At the DFT-r2SCAN level, the Sc-Ag-Zn compound ScAg₈Zn₄ (No. 139) shows an average imaginary part of the interband relative permittivity (800–2500 nm) of 49.

At the DFT-r2SCAN level, the Ni-Rh-Zn compound Ni₂RhZn (No. 65) shows an average imaginary part of the interband relative permittivity (800–2500 nm) of 46.

At the DFT-r2SCAN level, Zr₂IrSi₂ (zirconium iridium silicide) (No. 127) shows an average imaginary part of the interband relative permittivity (800–2500 nm) of 15.

According to DFT-r2SCAN, YNiIrGe₂ (yttrium nickel iridium germanide) (No. 129) has an average imaginary part of the interband relative permittivity (800–2500 nm) of 30.

According to DFT-r2SCAN, La₂IrPt₃Sb₄ (lanthanum iridium platinum antimonide) (No. 115) has an average imaginary part of the interband relative permittivity (800–2500 nm) of 32.

According to DFT-r2SCAN, CaIrB (Cmce) has an average imaginary part of the interband relative permittivity (800–2500 nm) of 23.

At the r2SCAN+rVV10 level, LaIrIn₂Te (lanthanum iridium indium telluride) (No. 123) shows an average imaginary part of the interband relative permittivity (800–2500 nm) of 3.2.

According to DFT-r2SCAN, the Ca-Au-Sn compound Ca₅Au₂Sn (No. 140) has an average imaginary part of the interband relative permittivity (800–2500 nm) of 30.